Calculated properties

We ran HSE06 hybrid DFT on a Ti atom occupying a B lattice site in zincblende BN (charge -1, spin 1, about Td symmetry, nucleus: B with 4 N at 1.56 to 1.57 Å, 3.61 Å from the atom with the most spin, mean of 6 alike) and found that its quadrupole coupling eQVzz/h of ¹¹B is -0.19 MHz and its net spin on the atom (in its Voronoi cell) is 0.001 electrons.
When perovskite-type SrTiO3 in which sodium replaces 2 of the strontium atoms and niobium replaces 2 of the titanium atoms in 8 formula units (one quasi-random cell, stress-free, space group P1, pseudocubic axes a ≤ b ≤ c, single domain at 0 K and fixed strain) is calculated with r²SCAN+rVV10 with PBEsol's Born charges and ε∞ (remark: this method missed its lab check; a very soft mode makes the permittivity uncertain along one axis; functionals give different space groups; the cell is polar, so this may be a frozen ferroelectric's response; its force constants are noisier than usual; omits the quantum motion that keeps real SrTiO3 non-polar), the mean static permittivity is 138, the static permittivity along a is 202, the static permittivity along b is 71.5 and the static permittivity along c is 142.
When an O atom (bonded to 2 Ga and 1 Zn; 3.89 Å from the defect) at an O vacancy with two H 3.6 and 3.9 Å away (charge +2; as one H on metal and a hydroxyl; the missing O was bonded to 1 In and 3 Zn; the metals nearest to the vacant site are Zn at 1.7 Å, Zn at 2.2 Å, Zn at 2.2 Å, In at 2.5 Å and Zn at 3.0 Å) in a-InGaZnO (In:Ga:Zn = 2:1:3) is calculated with HSE06 on r²SCAN geometries (remark: such values missed their lab check; a learned potential made the glass), the quadrupole coupling C_Q of ¹⁷O is 4.96 MHz.
When a defect pair of a Sn substitutional and a Be substitutional in diamond (C) (in its lowest form at each charge) is calculated with DD-r²SCAN, the relaxation volume (charge -1, Fermi level at the valence band top) is 18.0 Å³, the relaxation volume (charge -1, Fermi level at the conduction band bottom) is 17.2 Å³, the slope of the formation energy with tensile biaxial strain in the (001) plane (charge -1, Fermi level at the valence band top) is -942 meV/%, the slope of the formation energy with tensile strain under uniaxial stress along [110] (charge -1, Fermi level at the valence band top, minimum over orientations) is -535 meV/% and the slope of the formation energy with tensile strain under uniaxial stress along [110] (charge -1, Fermi level at the valence band top, maximum over orientations) is -397 meV/%.